First-principles data

formula	space group	case	theory	remark	result
surface reaction cyclo[C(CH$_2$CH$_3$)CH$_2$CH$_2$CH$_2$CH](ads) → cyclo[C(CH$_2$CH$_3$)CH$_2$CH$_2$CHCH](ads) + H(ads) on Ru(10$\bar{1}$5)	-	-	RPBE//rev-vdW-DF2	not checked against measurements	reaction energy (each species adsorbed separately) -0.41 eV
NiAl	Pm$\bar{3}$m, no. 221	Ga diffusion via vacancies, Al-site substitutional–vacancy pair, vacancy also on the Al site	r2SCAN	-	Bader charge of Ga (at the transition state) 0.21 e; magnetic moment of Ga (at the transition state) 0.0 μB; relaxation volume (at the transition state) 0.1 Å³; shortest Ga-Ni distance (at the transition state) 2.45 Å; shortest Ga-Al distance (at the transition state) 2.83 Å
gaseous AlOCl⁺	-	doublet, cation of: chlorooxoaluminium	ωB97X-D3(BJ)	-	Al-O distance 1.704 Å; Al-Cl distance 1.990 Å; Cl-Al-O angle 180 degrees
Ni adsorbed on free-standing single-layer 2H-MoS$_2$	-	-	HSE06	such values missed their lab check	transition level above valence band (+1/0) 0.96 eV; transition level below conduction band (+1/0) 1.26 eV; transition level relative to the vacuum level (+1/0) -5.42 eV
SiFI3* on Si-terminated IrSi(011) (setting with b < a < c)	-	-	rev-vdW-DF2	this method missed its lab check on binding energies; some starts fell apart, so it may be short-lived	harmonic free energy of adsorption at 10 Pa (200 °C) 0.51 eV; harmonic free energy of adsorption at 10 Pa (300 °C) 0.77 eV; harmonic free energy of adsorption at 10 Pa (400 °C) 1.04 eV
cleavage of the Zr–O bond by aqueous HF$_2$⁻ in the Zr(OH)$_2$F-OZr(OH)$_3$ cluster model of ZrO$_2$	-	with 3 extra explicit water molecules and 1 M etchant, route where the new group first attaches to the metal	PBE0-D3(BJ)/SMD//B3LYP-D4	this method missed its lab check; the change with temperature is unreliable; the metal has fewer neighbors than in many solids, so may react far more easily than its film; the metal may hold too few waters; ωB97M-V's barriers on metals are below measured ones; forms with a further bridge, which can be much lower, were left out	log10 of the Eyring rate per bond in s⁻¹ (80 °C, 1 mol/L of etchant) 5.3
a-InGaZnO (In:Ga:Zn = 1:3:6)	-	O atom (bonded to 1 Ga and 3 Zn; 2.92 Å from the defect) at interstitial H (charge +1; as a hydroxyl; nearest metals Zn at 2.5 Å, Zn at 2.7 Å, In at 2.7 Å, Zn at 2.7 Å and Ga at 2.8 Å)	LAK on r2SCAN geometries	such values missed their lab check; a learned potential made the glass; includes a lasting rearrangement of the glass	quadrupole coupling C_Q of ¹⁷O -2.39 MHz
a-InGaZnO$_4$	-	O atom (bonded to 2 In, 1 Ga and 1 Zn; 2.61 Å from the defect) at an O vacancy holding one H (charge +1; as H on metal; the missing O was bonded to 1 In, 2 Ga and 1 Zn; nearest metals Ga at 1.9 Å, Zn at 2.1 Å, In at 2.3 Å, Ga at 2.5 Å and Ga at 2.9 Å)	LAK on r2SCAN geometries	such values missed their lab check; a learned potential made the glass	quadrupole coupling C_Q of ¹⁷O 5.41 MHz